DFT results

B3LYP gives rhombohedral Bi$_2$SrS$_4$ [R$\bar{3}$m] a calculated min. direct gap of 2.229 eV.
DFT (LDA) gives tetragonal ordered GaP$_{0.2}$As$_{0.8}$ [I$\bar{4}$] a calculated VBM–CBM gap of 0.78 eV. In experiments on GaP0.2As0.8 (alloy, F-43m), the band gap is 1.65 eV (300 K, direct, electroreflectance).
DFT-PBEsol gives orthorhombic ordered Mg$_{0.25}$Cd$_{0.25}$Zn$_{0.5}$O [Amm2] a mean atomic volume of 13.4 Å^3/atom.
DFT-r2SCAN predicts that orthorhombic TiSiO$_4$ [Pmc2$_1$] has a directionally averaged hole effective mass (harmonic mean) of 3.628 m_0.
DFT (LDA) predicts that GaAlBP3 [P3m1] (at 8 GPa) has a mean atomic volume of 16.0 Å^3/atom.
HSE03 gives tetragonal Ru$_3$Nb$_2$La [P4/mmm] a mean atomic volume of 17.8 Å^3/atom.
DFT-r2SCAN predicts that V2Sn [I4/mmm] has a DOS within ~0.2 eV of E$_F$ of 0.636 states/eV per atom and an average Fermi velocity of 3.376 10⁵ m/s.
mBEEF gives monoclinic InCaGe [C2/m] (on the lattice of SrInGe) a DOS within ~0.2 eV of E$_F$ of 0.271 states/eV per atom.
DFT-HSE06 gives AuAlS2 [I4/mcm] a minimum optical phonon frequency ω$_{min}$ at the Γ point (imaginary modes negative) of -262.0 1/cm.
DFT-r2SCAN predicts that monoclinic PtSnTi$_2$Se$_8$ [P2/m] has a calculated VBM–CBM gap of 0.00 eV.
DFT-PBEsol predicts that monoclinic InNaAg$_2$Br$_4$ [P2/m] has a mean atomic volume of 26.3 Å^3/atom.
DFT-HSE06 predicts that Ga3AlPAs3 [Pmm2] has a calculated min. direct gap of 1.898 eV.
vdW-DF-C09 gives rhombohedral Mg$_2$Hf$_3$ [R$\bar{3}$m] a minimum optical phonon frequency ω$_{min}$ at the Γ point (imaginary modes negative) of 83.16 1/cm.
WC predicts that Ti2Rh4SiGe [Cmmm] has a DOS within ~0.4 eV of E$_F$ of 0.542 states/eV per atom.
DFT (LDA) predicts that InAsO4 [I41/a] has a mean atomic volume of 10.7 Å^3/atom.
DFT (LDA) predicts that rhombohedral BiSnCuTe [R3m] has a minimum optical phonon frequency ω$_{min}$ at the Γ point (imaginary modes negative) of 25.47 1/cm.
HSE06+D3 predicts that triclinic Hf$_3$SeS$_4$Te [P1] has a mean S–neighbor distance (3 nearest neighbors) of 2.530 angstrom.
PET-OMat-S+D3(BJ) (machine-learned potential) predicts that NaLi2LaP2 [P-3m1] has a minimum optical phonon frequency ω$_{min}$ at the Γ point (imaginary modes negative) of 120.3 1/cm.
DFT-r2SCAN predicts that monoclinic VCdCaO$_4$ [Cm] has an electron effective mass of 2.56 m_0.
rVV10 gives tetragonal Bi$_2$OS$_2$ [P4/nmm] (-3% biaxial strain in the (110) plane) a minimum optical phonon frequency ω$_{min}$ at the Γ point (imaginary modes negative) of 23.76 1/cm.
r²SCAN+D3(BJ) gives rutile GeO$_2$ (-1% uniaxial strain along [110]) an elastic strain energy of 1.387 meV per atom and a uniaxial stress (tension positive) of -4.889 GPa.
DFT-HSE06 predicts that β-TiAl$_2$O$_5$ [Cmcm] (+1.5% biaxial strain in the (100) plane) has a calculated min. direct gap of 5.014 eV.
DFT-r2SCAN predicts that tetragonal Cu$_4$Ni$_2$Y [I4/mmm] (on the lattice of YNi2Zn4) has an intrinsic resistivity at 300 K of 17.2 μΩ cm.
DFT-PBEsol gives stannite-type SnCdCu$_2$Se$_4$ (+1.5% uniaxial strain along [001]) (remark: without LO-TO splitting) an ω$_{max}$(Γ) of 223 1/cm.